Calculated properties

crystal  system  method  substitution energy [eV]
D022 TaAl3  Bi on the Al site (site 1 of 2), 1 in 27  HSE  3.7